Calculated properties

The etch step (*O)SiF3 + H2O(g) → *OH + SiF3(OH)(g) (H2O breaking the last Si-O back bond; once the site has reacted with 2 HF) on amorphous SiO2 with 1.4 free OH per nm² (at the Si that starts bonded to F at 1.56, F at 1.57, F at 1.58 and O at 1.59 Å, whose 1.59 Å bond breaks, 1.45 nm² cell) was studied in HSE06-D3(BJ)//r2SCAN+rVV10 (remark: one patch of a glass that a learned potential made; one site of one small amorphous model; the surface is metastable, as it has a lower form), where its lowest unoccupied eigenvalue of the reacted slab, referenced to the vacuum level, with no gas-phase products present equals -1.99 eV.